First-principles data

ScAlO₃ (scandium aluminate) in No. 127 / r2SCAN / ρ 4.257 g/cc / average nearest-neighbor distance ⟨d_NN⟩ 1.913 Å / lattice parameter a 5.096 Å / unit cell dimension c 3.603 Å / shortest Al–X distance (X any atom) 1.802 Å [measured: ScAlO3 (perovskite, Pnma): density = 4.28 g/cm³]
Al₂GaInSb₄ in No. 156, 20% unlike-species pairs, P3m1 ordering / MACE-MPA-0 (machine-learned potential) / cell volume per atom 31.3 Å^3/atom
AlSc₄N₅ in No. 166, [11-20]–[0001] shear strain: +1.8% / PBEsol / ΔE vs. the undeformed cell 1.632 meV per atom / shear stress τ 2.727 GPa
L12 Rh₃Nb / PBEsol / lowest q = 0 optical phonon frequency ν_opt (minus sign if imaginary) 156.7 cm^-1
TiZrBa₂O₆ in No. 123 / PBE0 / computed smallest direct gap 4.114 eV
Ru₂Ba₃KO₉ in No. 194 / PBE / compression modulus 47 GPa
Be (beryllium) in No. 194 / vdW-DF / DOS within ~0.2 eV of E_F 0.053 states/eV per atom
FeCo3 in Pmm2, -1% biaxial strain in the (010) plane / SevenNet-l3i5 (machine-learned potential) / ΔE vs. the undeformed cell 1.715 meV per atom / mean in-plane stress σ_∥ (positive = tensile) -2.470 GPa